DFT results

Q: What does DD-r²SCAN give for a pair made of titanium on the hafnium site and fluorine on the oxygen site in hafnium silicate (HfSiO4) in I4_1/amd (energetically preferred configuration in each charge state) (remark: the supercell may bias an open shell's anisotropy; not checked against measurements)?
A: The lowest principal value of the elastic dipole (positive if it expands the crystal) (charge -1, Fermi level at the valence band top) is 5.8 eV, the middle principal value of the elastic dipole (positive if it expands the crystal) (charge -1, Fermi level at the valence band top) is 7.9 eV and the highest principal value of the elastic dipole (positive if it expands the crystal) (charge -1, Fermi level at the valence band top) is 12.9 eV.

Q: What does PBEsol give for beryllium on the titanium site in rock-salt titanium nitride in Fm-3m (remark: not checked against measurements)?
A: The lowest principal value of the elastic dipole (positive if it expands the crystal) is -6.6 eV, the middle principal value of the elastic dipole (positive if it expands the crystal) is -6.6 eV and the highest principal value of the elastic dipole (positive if it expands the crystal) is -4.2 eV.